formula	space group	case	functional	result
lanthanum orthoferrite (FeLaO$_3$)	-	point defect Ba$_{La}$, substituted fraction x = 1/8	PBEsol+DMFT	largest persistent d-electron local moment in the paramagnet 4.545 μB; largest equal-time local magnetic moment of any d shell 4.591 μB
FeNi$_6$Pt$_2$	No. 12	-	PBEsol+DMFT	largest persistent d-electron local moment in the paramagnet 2.637 μB; largest equal-time local magnetic moment of any d shell 2.832 μB
GdNi7O12	Im-3	Zn substituting for Ni (6-fold site), 1 in 14	PBEsol+DMFT	largest persistent d-electron local moment in the paramagnet 1.091 μB; largest equal-time local magnetic moment of any d shell 1.414 μB
CoCuPdSn	No. 156	-	PBEsol+DMFT	largest persistent d-electron local moment in the paramagnet 0.474 μB; largest equal-time local magnetic moment of any d shell 1.433 μB; quasiparticle mass enhancement 1.507